amorphous mixed oxide of indium, gallium and zinc in the atomic proportions 2:1:2, Zn atom (with a share of the trapped electrons; neighbours O at 1.91 and 1.97 Å; nearest metal Ga at 2.49 Å; 1.5 Å from the defect) at an O vacancy (charge 0; the missing O was bonded to 2 In, 1 Ga and 1 Zn; nearest metals Zn at 1.5 Å, Ga at 1.6 Å, In at 2.7 Å, In at 2.7 Å and Zn at 3.2 Å) by LAK on r2SCAN geometries (remark: such values missed their lab check; a learned potential made the glass) -> ⁶⁷Zn quadrupole coupling C_Q (eQV_zz/h) 44.2 MHz, quadrupolar asymmetry 0.52
amorphous SiO2 with 4.1 F per nm², O atom (bonded to H and P; donating an H bond to O) of intact adsorbed BuPO3H2, coverage 0.69 per nm² by PBEsol ΔSCF on r2SCAN+rVV10 geometries (remark: its lab check passed, but had no case like this; one small patch, and a learned potential made the glass; the surface is metastable, as it has a lower form) -> O 1s core ionization energy (relative to the vacuum level of the surface with no adsorbate, calibrated using one experimental peak) 539.68 eV, O 1s relative binding energy (substrate line set to zero) 0.91 eV
amorphous In-Ga-Zn oxide (In:Ga:Zn = 1:4:1), O atom (bonded to 1 In, 2 Ga and 1 Zn; to 1 In and 2 Ga without the defect; 2.65 Å from the defect) at an O vacancy with one H 2.6 Å away (charge -1; as H on metal; the missing O was bonded to 1 In and 2 Ga; the metals nearest to the vacant site are Ga at 1.4 Å, In at 1.9 Å, Ga at 2.1 Å, Zn at 3.1 Å and Ga at 3.4 Å) by HSE06 on r2SCAN geometries (remark: such values missed their lab check; a learned potential made the glass; metals trap two of the electrons, and in HSE06 such forms are almost never as stable as charge +1) -> ¹⁷O C_Q -1.75 MHz
diamond-cubic germanium in Fd-3m, As–vacancy pair (E center), at the measured lattice, charge 0, spin 1/2, about Cs symmetry, nucleus: As with 3 Ge at 2.48 Å, part of the defect, 3.62 Å from the atom with the most spin by r2SCAN on HSE06 geometries (remark: probably depends on the cell's size; sensitive to the k-mesh) -> ⁷⁵As NQCC -71.0 MHz, Voronoi spin population of the atom 0.004 electrons
TaF₅/Al₃Ta(110) (Al termination, CH₃ precoverage 7.2 nm⁻²), 1.4 nm² cell by rev-vdW-DF2 (remark: an adsorbed state may be short-lived; the layer has a lower arrangement that the search missed) -> d_min(Ta–Al), adsorbate Ta to surface Al 2.89 Å, shortest bond between an Ta atom of the adsorbate and an Ta atom of the surface 2.96 Å, d_min(F–Al), adsorbate F to surface Al 1.80 Å, max. Ta-F bond length (adsorbate) 2.19 Å
rutile tin dioxide, Cd replacing Sn, charge +1, spin 3/2, about C1 symmetry, nucleus: Sn with 6 O at 2.01 to 2.11 Å, 2.11 Å from the atom with the most spin, mean of 2 alike by r2SCAN on HSE06 geometries (remark: the isotropic part lacks core polarization) -> ¹¹⁹Sn isotropic hyperfine parameter 92.6 MHz, axial component b of the tin-119 hyperfine tensor (A∥ = A_iso + 2b) 1.44 MHz
wurtzite aluminum nitride, complex of Hf replacing Al and Hf replacing Al, charge -1, spin 1/2, about Cs symmetry, nucleus: Al with 4 N at 1.86 to 1.90 Å, 3.3 Å from the atom with the most spin, mean of 2 alike by r2SCAN on HSE06 geometries -> quadrupole coupling constant C_Q(²⁷Al) 2.19 MHz, Voronoi spin population of the atom 0.007 electrons
Si(100)-(2×1), with one F on each dimer atom, C atom (bonded to 3 H and N; C-N 1.45 Å; one of 3 alike) of intact adsorbed HfCp(NMe2)3, coverage 0.85 per nm² by PBEsol ΔSCF on r2SCAN+rVV10 geometries (remark: not checked against measurements; partly dissociated, with a bond stretched by over 18%; at best metastable, as a reacted form is lower) -> ΔE_B(C 1s) relative to C bound to one N and 3 H in gaseous (C5H5)Hf[N(CH3)2]3 0.77 eV
zircon (ZrSiO₄), complex of F replacing O and P replacing Si, charge -1, spin 1/2, about C1 symmetry, nucleus: Zr with 1 F at 2.10 Å and 7 O at 2.17 to 2.33 Å, 3.47 Å from the atom with the most spin by HSE (remark: not checked against measurements; this charge is never the stable one) -> ⁹¹Zr quadrupole coupling constant C_Q -33.1 MHz, η_EFG 0.83
amorphous mixed oxide of indium, gallium and zinc in the atomic proportions 3:1:1, Ga atom (with a share of the trapped electrons; neighbours O at 1.84, 1.87 and 1.87 Å; nearest metal In at 2.60 Å; 3.5 Å from the defect) at an O vacancy holding one H (charge -1; as H on metal; the missing O was bonded to 4 In; nearest metals In at 2.2 Å, In at 2.3 Å, In at 2.5 Å, In at 2.6 Å and Ga at 3.5 Å) by LAK on r2SCAN geometries (remark: such values missed their lab check; a learned potential made the glass; it may ionize in a larger cell; metals trap two of the electrons, and in HSE06 such forms are almost never as stable as charge +1; the sign means little, as η is near 1) -> ⁷¹Ga quadrupole coupling C_Q (eQV_zz/h) 17.8 MHz, quadrupolar asymmetry 0.86
amorphous gallium-zinc oxide (5:1 Ga:Zn), O atom (bonded to 3 Ga; 2.69 Å from the defect) at an O vacancy holding one H (charge +1; as H on metal; the missing O was bonded to 2 Ga and 1 Zn; nearest metals Ga at 1.8 Å, Ga at 2.2 Å, Zn at 2.4 Å, Ga at 2.9 Å and Ga at 3.1 Å) by r²SCAN (remark: such values missed their lab check; a learned potential made the glass) -> ¹⁷O C_Q 5.98 MHz, quadrupolar asymmetry 0.32
gaseous GeClI2, name: chlorodiiodogermyl radical by binary-encounter-Bethe (BEB) theory on G0W0 levels//ωB97X-D3(BJ) (remark: not checked against measurements) -> ionization rate constant K_iz for Maxwellian electrons at T_e = 2 eV 8.5e-16 m³/s, ionization rate constant K_iz for Maxwellian electrons at T_e = 3 eV 6.3e-15 m³/s, ionization rate constant K_iz for Maxwellian electrons at T_e = 5 eV 3.6e-14 m³/s, ionization rate constant K_iz for Maxwellian electrons at T_e = 10 eV 1.6e-13 m³/s
Co diffusion along the bcc Nb Σ5[001](310) STGB by r²SCAN (remark: this method missed its lab check; metastable, as the host can rebuild around the defect) -> substitutional Co energy relative to the most stable Co site there 0.19 eV, energy difference between the Co interstitial or interstitialcy and the most stable state of Co there 0.00 eV
baddeleyite (zirconia), complex of Cl replacing O and N replacing O, charge -1, spin 1/2, on the O site with 4 Zr at a mean 2.21 Å and the O site with 3 Zr at a mean 2.09 Å, about C1 symmetry, nucleus: O with 4 Zr at 2.15 to 2.28 Å, 3.75 Å from the atom with the most spin by r2SCAN on HSE06 geometries -> Voronoi spin population of the atom 0.023 electrons
amorphous Al2O3 on amorphous InGaZn4O7, O atom (bonded to 2 Zn at 1.89 to 1.93 Å and 1 In at 2.01 Å; 6.0 Å from the defect's centre; 6.3 Å into the amorphous InGaZn4O7 from the interface) at N on O's site with added H (charge +5; spin moment 1 μB; 6.7 Å into the amorphous InGaZn4O7 from the interface) in a stack by PBEsol ΔSCF on HSE06 geometries (remark: atoms' shifts narrowly missed their lab check; one small model of the interface; the mean of any spin-split line; includes a wider rearrangement of the stack; an unsure alignment; atoms move off their sites) -> defect-induced shift in the O 1s binding energy of the same atom 0.38 eV
N adsorbed as a single atom on Rh(111) carrying 2.5 CH3C(NCH3)2 fragments/nm², 1.57 nm² cell, Me-amd: N,N'-dimethylacetamidinate by optB88-vdW//rev-vdW-DF2 (remark: the same calculation in rev-vdW-DF2 missed its lab check on clean surfaces) -> ΔE_f [NH₃(g)/H₂(g) reference] 0.33 eV